Computed values

r2SCAN and r2SCAN+rVV10 gives Sr4Bi2O (I4mm) (remark: signs depend on the cell's orientation) an ionic Pockels tensor component r13^ion of 2.66 pm/V, an ionic Pockels tensor component r51^ion of 0.65 pm/V and an ionic Pockels tensor component r33^ion of -0.29 pm/V.